Calculated properties

According to PBE+D3(BJ), the (100) surface of tetragonal LaTeF [P4/nmm] (d$_{slab}$ = 4.3 Å) has a CBM depth below vacuum of 3.42 eV.
At the PW91 level, the (111) surface of La2MnGa6 [Fm-3m] (5.1 Å film) (remark: doubtful) shows a work function Φ of 3.44 eV.
According to DFT-PBE, the (001) surface of rutile-type ZrO2 [P42/mnm] (8.1 Å film) has a VBM depth below vacuum of 5.15 eV.
According to r2SCAN+D4, a sheet of MgAl2S4 [R-3m] (1 layer) has a VBM depth below vacuum of 5.58 eV.
Experimentally, bulk ZnSe (zincblende, F-43m) has a band gap of 2.82 eV (0 K). At the DFT (LDA) level, a sheet of ZnSe [P4/nmm] (1 layer) shows a calculated band-gap energy of 2.17 eV.
According to DFT (r2SCAN), a neutral missing La atom in tetragonal LaFeSi [P4/nmm] (supercell of 24 atoms) has an average displacement of first-nearest-neighbor atoms away from the defect site of -0.014 Å and a max. displacement of host atoms of 0.054 Å.
According to DFT-PBE, a neutral missing O atom (site 2 of 6) in orthorhombic ordered Hf$_{0.25}$Zr$_{0.75}$O$_{2}$ [Pmm2] (supercell of 24 atoms) has a max. displacement of host atoms of 0.107 Å.
At the DFT (r2SCAN) level, cubic CsRbZrCl$_{6}$ [F$\bar{4}$3m] shows a calculated band-gap energy of 4.06 eV.